{"compound": "MgSn(PO4)2", "space_group": "C2/m, No. 12", "system": "at 600 K", "method": "r²SCAN", "median heat-carrier speed in the most thermally conductive direction [km s⁻¹]": 2.6, "median relaxation time τ of the heat carriers in the direction of maximum thermal conductivity [ps]": 2.7}